hybrid DFT (HSE06) run on stannite Cu2ZnGeS4 (I-42m), Tb on Cu's site (remark: further charges may be stable; 4f levels left out) finished: transition level above valence band (+2/0) = 0.94 eV, transition level below conduction band (+2/0) = 0.70 eV